Calculated properties

Zn6SSeTe4 (Cm) by DFT-r2SCAN => directional harmonic mean hole mass ⟨1/m_h*⟩⁻¹ 0.305 mₑ
Fe5Al (C2/m), ferromagnetic configuration by TASK => average DOS within approximately ±0.2 eV of the Fermi level 0.661 states/eV per atom, spin polarization P close to the Fermi level -53.38 %, max. atomic spin moment m_s 2.695 μB
La4SnAsTe2 (P2/m) by DFT-r2SCAN => theoretical band gap 0.00 eV
Pd3Ag2Bi (Cmmm) by DFT-PBEsol => average DOS within approximately ±0.2 eV of the Fermi level 0.365 states/eV per atom
4H hexagonal Ag, uniaxial [11-20] strain of +2%, laterally clamped by OFR2 => average DOS within approximately ±0.2 eV of the Fermi level 0.274 states/eV per atom, avg. Fermi velocity v_F 13.73 10⁵ m/s, strain energy per atom 2.575 meV atom⁻¹, σ (uniaxial, tension positive) 2.633 GPa
ScGa2AlN4 (Pm), applied [100]–[010] shear of +2.25% by DFT-PBEsol => electron effective mass 0.28 mₑ
C18H10Cl2As2O4 (P2_1/c) by HSE06+D3(BJ) => cell volume per atom 11.3 Å³ per atom
FeNb2O6 (P4_2/mnm) by TASK => max. atomic spin moment m_s 3.816 μB [measured: FeNb2O6 (Pbcn): ordered moment 3.87 μB (for Fe, 4.2 K)]